Compound & Symmetry & Case & observed & Theory & Remark & Result \\
\hline
Ga5In3Se4S4 & #6 & - & - & r²SCAN+D3(BJ) & - & mean interlayer d-spacing 8.139 angstrom \\
AlSc3As4S16 & #82 & - & - & r2SCAN & - & mean atomic volume 26.1 Å³/atom \\
V7Mo & R-3m & Ti substituting for Mo, 1 in 4 & - & HSE06 & doubtful: it relaxed to a cell whose proportions differ from the given one's by over 8% & average DOS within approximately ±0.4 eV of the Fermi level 1.013 states/eV per atom \\
AlRu2Nb & #225 & Si_Al, site fraction 1/8 & - & HSE06 & - & average DOS within approximately ±0.4 eV of the Fermi level 0.180 states/eV per atom \\
double perovskite IrCeSr2O6(010) & - & 5.8 Å thick & - & HSE06 & doubtful: it includes the strain energy of another functional's geometry & γ_surf 1.08 J/m^2 \\
Zr3NbAl12 & P4mm & neutral Zr vacancy (site 1 of 3), 64-atom cell & - & mTASK & - & average DOS within approximately ±0.4 eV of the Fermi level 0.238 states/eV per atom \\
CsLiCdO2 & C2/m & - & - & HSE06 & - & formation energy per atom -1.30 eV atom⁻¹ \\
BaLiP & #187 & - & - & HSE06 & - & theoretical widest band gap in the vicinity of the Fermi level 1.401 eV; theoretical E_gap (HOMO-LUMO) 1.401 eV \\
PtCo2Rh3Al6 & Cmmm & - & - & r2SCAN & doubtful: it includes the strain energy of another functional's geometry & E_mix (ref. PtCo5Al6 and PtRh5Al6, both Cmmm) 0.818 meV atom⁻¹ \\
Ga2ZrMg & #123 & - & - & LDA & - & average DOS within approximately ±0.4 eV of the Fermi level 0.333 states/eV per atom \\
In2NAs & Pmc21 & (110) surface, 13.5 Å film & - & HSE06 & - & electron affinity 4.60 eV \\
MgBa2SbO6 & #225 & Mn_Sb, site fraction 1/4 & - & PBEsol & doubtful & substitutional energy 0.03 eV \\
Pt12ScMg3 & #123 & Mg_Pt^{0} (site 5 of 5), 32 atoms per supercell, pure elements as reference & - & r²SCAN+SOC & doubtful: it includes the strain energy of another functional's geometry & E_form -1.06 eV \\
AlNiTh & #157 & - & - & HSE06 & - & average DOS within approximately ±0.4 eV of the Fermi level 0.390 states/eV per atom \\
NbMo2Se6 & - & neutral Se vacancy (next to 3 Mo) in a sheet, 27-atom cell, from the pure elements & - & r²SCAN+D3(BJ) & doubtful: it includes the strain energy of another functional's geometry & E_form 3.09 eV \\
HfZr2AlN & Cmcm & - & - & AM05 & - & theoretical VBM–CBM gap 0.00 eV \\
Sr2PdIn2Sn4 & I4/mmm & (101) surface, 11.4 Å film & - & PBEsol & - & γ_surf 0.60 J/m^2 \\
Mg4Ca4Si3Ge & #107 & - & - & HSE06 & - & theoretical VBM–CBM gap 0.50 eV \\
ilmenite-type NbLiO3 & #148 & Ga_Li, site fraction 1/8 & - & HSE06 & - & substitutional energy 3.80 eV \\
AlPt5(10-10) & #189 & 4.1 Å thick & - & WC & - & theoretical VBM–CBM gap 0.00 eV \\
Fe2PdNi6 & - & (001) film, about 7 Å thick (on the ordered crystal's own axes), with Co for the outermost Ni & - & r2SCAN & - & total magnetic moment per atom 1.47 Bohr magnetons per atom \\
TiHfO4 & #109 & - & TiHfO4 (Pbcn): density 7.21 g/cm³ & r2SCAN & - & ρ_calc 7.032 g/cm³; average nearest-neighbor distance ⟨dNN⟩ 1.972 angstrom; cell length a 6.667 angstrom; lattice constant c 6.171 angstrom; mean Ti–neighbor distance (6 nearest neighbors) 1.981 angstrom \\
TlAuBr4 & #12 & isolated sheet, 4-layer & - & rVV10 & - & cleavage energy 0.30 J/m^2 \\
RbAuC2 & P4/mmm & - & - & r2SCAN & - & cell length a 4.491 angstrom; lattice constant c 5.192 angstrom \\